Simulation summary

Within r²SCAN+rVV10, Ca$_2$SnSe$_3$ (P$\bar{3}$m1, #164) is found to have a C$_{11}$ of 93.8 GPa, a C$_{12}$ of 27.3 GPa, a C$_{13}$ of 38.6 GPa, a C$_{33}$ of 89.9 GPa, a C$_{44}$ of 45.2 GPa and a C$_{14}$ of 14.6 GPa.

Within r²SCAN, CsLiGd2O4 (Cmcm) is found to have a C$_{44}$ of 42.6 GPa, a C$_{55}$ of 60.8 GPa and a C$_{66}$ of 30.2 GPa.

MgPdZn$_2$ (I4/mmm, #139) was studied in r²SCAN, where its C$_{11}$ equals 133 GPa, its C$_{12}$ equals 115 GPa, its C$_{13}$ equals 74.1 GPa, its C$_{33}$ equals 166 GPa, its C$_{44}$ equals 76.3 GPa and its C$_{66}$ equals 80.0 GPa.

Within r²SCAN, Ba$_{12}$Sr$_6$Mg (R$\bar{3}$, #148) is found to have a C$_{11}$ of 18.6 GPa, a C$_{12}$ of 7.3 GPa, a C$_{13}$ of 4.3 GPa, a C$_{33}$ of 14.6 GPa, a C$_{44}$ of 3.1 GPa and a C$_{14}$ of -1.8 GPa.

Within r²SCAN, BaPtCuIn$_5$ (Imm2, #44) is found to have a C$_{44}$ of 30.3 GPa, a C$_{55}$ of 26.2 GPa and a C$_{66}$ of 41.8 GPa.

Li$_2$TiSiO$_5$ (P4/nmm, #129) was studied in r²SCAN, where its C$_{11}$ equals 266 GPa, its C$_{12}$ equals 70.0 GPa, its C$_{13}$ equals 78.9 GPa, its C$_{33}$ equals 117 GPa, its C$_{44}$ equals 73.1 GPa and its C$_{66}$ equals 77.2 GPa.

Within r²SCAN, Sc$_2$CoNiAl$_4$ (Amm2, #38) is found to have a C$_{11}$ of 176 GPa, a C$_{12}$ of 100 GPa, a C$_{13}$ of 71.3 GPa, a C$_{22}$ of 192 GPa, a C$_{23}$ of 71.3 GPa and a C$_{33}$ of 175 GPa.

Cu2MnSnSeS3 (Cm) was studied in r²SCAN, where its C$_{11}$ equals 114 GPa, its C$_{12}$ equals 37.3 GPa, its C$_{13}$ equals 57.5 GPa, its C$_{22}$ equals 111 GPa, its C$_{23}$ equals 58.7 GPa and its C$_{33}$ equals 90.3 GPa.

Within r²SCAN, Sr$_3$PdIrO$_6$ (C2/c, #15) is found to have a C$_{44}$ of 49.2 GPa, a C$_{55}$ of 61.8 GPa, a C$_{66}$ of 49.7 GPa, a C$_{15}$ of -7.9 GPa, a C$_{25}$ of 0.0 GPa and a C$_{35}$ of 3.4 GPa.

Within r²SCAN, ErSF (P4/nmm) is found to have a C$_{11}$ of 205 GPa, a C$_{12}$ of 84.0 GPa, a C$_{13}$ of 82.7 GPa, a C$_{33}$ of 188 GPa, a C$_{44}$ of 64.3 GPa and a C$_{66}$ of 88.7 GPa.

Ba$_2$Y$_2$Mn$_4$O$_{11}$ (Cmmm, #65) was studied in r²SCAN+U, where its C$_{11}$ equals 267 GPa, its C$_{12}$ equals 65.0 GPa, its C$_{13}$ equals 120 GPa, its C$_{22}$ equals 250 GPa, its C$_{23}$ equals 82.3 GPa and its C$_{33}$ equals 323 GPa.

Ba$_3$Mg$_2$Ag$_2$Au$_4$ (P$\bar{3}$m1, #164) was studied in r²SCAN, where its C$_{11}$ equals 72.2 GPa, its C$_{12}$ equals 44.3 GPa, its C$_{13}$ equals 29.8 GPa, its C$_{33}$ equals 50.0 GPa, its C$_{44}$ equals 17.8 GPa and its C$_{14}$ equals -0.4 GPa.

Within r²SCAN, Y5P4Se (Immm) is found to have a C$_{44}$ of 50.0 GPa, a C$_{55}$ of 88.7 GPa and a C$_{66}$ of 50.4 GPa.

Co$_4$RhS$_8$ (C2/m, #12) was studied in r²SCAN, where its C$_{11}$ equals 94.0 GPa, its C$_{12}$ equals 73.8 GPa, its C$_{13}$ equals 55.8 GPa, its C$_{22}$ equals 179 GPa, its C$_{23}$ equals 73.5 GPa and its C$_{33}$ equals 202 GPa.

Within r²SCAN, Ru$_2$MnSn (Fm$\bar{3}$m, #225) is found to have a C$_{11}$ of 315 GPa, a C$_{12}$ of 149 GPa and a C$_{44}$ of 130 GPa.

Ag$_6$ClF$_5$ (C2/m, #12) was studied in r²SCAN (remark: elastically unstable), where its C$_{11}$ equals 61.0 GPa, its C$_{12}$ equals 57.0 GPa, its C$_{13}$ equals 57.8 GPa, its C$_{22}$ equals 88.6 GPa, its C$_{23}$ equals 73.4 GPa and its C$_{33}$ equals 78.1 GPa.

MgSb2F12 (P-1) was studied in r²SCAN+rVV10, where its C$_{24}$ equals 1.7 GPa, its C$_{25}$ equals -1.2 GPa, its C$_{26}$ equals 0.3 GPa, its C$_{34}$ equals -0.1 GPa, its C$_{35}$ equals -3.0 GPa and its C$_{36}$ equals 1.0 GPa.

Within r²SCAN+rVV10, C$_4$H$_{12}$O$_{14}$P$_2$Zn (P$\bar{1}$, #2) is found to have a C$_{11}$ of 48.7 GPa, a C$_{12}$ of 21.8 GPa, a C$_{13}$ of 21.0 GPa, a C$_{22}$ of 62.3 GPa, a C$_{23}$ of 22.3 GPa and a C$_{33}$ of 40.7 GPa.

Within r²SCAN, CuTiF$_6$ (P$\bar{1}$, #2) is found to have a C$_{11}$ of 56.4 GPa, a C$_{12}$ of -11.7 GPa, a C$_{13}$ of 22.8 GPa, a C$_{22}$ of 44.7 GPa, a C$_{23}$ of 22.5 GPa and a C$_{33}$ of 88.5 GPa.

Ba$_2$YS$_3$ (C2/m, #12) was studied in r²SCAN+rVV10, where its C$_{46}$ equals 18.8 GPa.

Within r²SCAN+rVV10, C$_{11}$H$_6$AgNO$_4$ (P$\bar{1}$, #2) is found to have a C$_{45}$ of 2.5 GPa, a C$_{46}$ of 2.0 GPa and a C$_{56}$ of 0.2 GPa.

MnIn$_2$O$_5$ (Pnma, #62) was studied in r²SCAN+U, where its C$_{11}$ equals 277 GPa, its C$_{12}$ equals 137 GPa, its C$_{13}$ equals 129 GPa, its C$_{22}$ equals 400 GPa, its C$_{23}$ equals 132 GPa and its C$_{33}$ equals 284 GPa.

Mg$_6$AuGa$_2$ (P$\bar{6}$2m, #189) was studied in r²SCAN, where its C$_{11}$ equals 114 GPa, its C$_{12}$ equals 34.2 GPa, its C$_{13}$ equals 38.7 GPa, its C$_{33}$ equals 65.4 GPa and its C$_{44}$ equals 27.8 GPa.

Within r²SCAN, TlCrS$_2$ (R3m, #160) is found to have a C$_{11}$ of 115 GPa, a C$_{12}$ of 38.6 GPa, a C$_{13}$ of 37.6 GPa, a C$_{33}$ of 118 GPa, a C$_{44}$ of 24.2 GPa and a C$_{14}$ of -3.0 GPa.

TaVB (Pnma, #62) was studied in r²SCAN, where its C$_{44}$ equals 193 GPa, its C$_{55}$ equals 135 GPa and its C$_{66}$ equals 206 GPa.

EuHgGeSe$_4$ (Ama2, #40) was studied in r²SCAN+rVV10, where its C$_{11}$ equals 63.0 GPa, its C$_{12}$ equals 17.0 GPa, its C$_{13}$ equals 28.1 GPa, its C$_{22}$ equals 55.8 GPa, its C$_{23}$ equals 28.3 GPa and its C$_{33}$ equals 91.8 GPa.

Within r²SCAN, Sr$_3$IrC$_4$ (C2/m, #12) is found to have a C$_{11}$ of 146 GPa, a C$_{12}$ of 8.4 GPa, a C$_{13}$ of 59.1 GPa, a C$_{22}$ of 99.0 GPa, a C$_{23}$ of 38.9 GPa and a C$_{33}$ of 90.0 GPa.

La$_4$Al$_3$Si (Pmm2, #25) was studied in r²SCAN, where its C$_{11}$ equals 91.9 GPa, its C$_{12}$ equals 32.5 GPa, its C$_{13}$ equals 23.0 GPa, its C$_{22}$ equals 79.6 GPa, its C$_{23}$ equals 35.5 GPa and its C$_{33}$ equals 87.4 GPa.

Within r²SCAN, Sr$_2$InGaS$_5$ (Cmc2$_1$, #36) is found to have a C$_{44}$ of 25.3 GPa, a C$_{55}$ of 36.0 GPa and a C$_{66}$ of 31.5 GPa.

CuC$_3$N$_7$H$_4$ (P$\bar{1}$, #2) was studied in r²SCAN+rVV10, where its C$_{45}$ equals -4.6 GPa, its C$_{46}$ equals -3.3 GPa and its C$_{56}$ equals 0.3 GPa.

AgSbSe$_2$ (C2/c, #15) was studied in r²SCAN, where its C$_{44}$ equals 8.8 GPa, its C$_{55}$ equals 16.0 GPa, its C$_{66}$ equals 14.5 GPa, its C$_{15}$ equals -0.7 GPa, its C$_{25}$ equals 3.0 GPa and its C$_{35}$ equals -8.2 GPa.

HfCrP (Pnma, #62) was studied in r²SCAN, where its C$_{11}$ equals 309 GPa, its C$_{12}$ equals 117 GPa, its C$_{13}$ equals 58.4 GPa, its C$_{22}$ equals 285 GPa, its C$_{23}$ equals 96.7 GPa and its C$_{33}$ equals 292 GPa.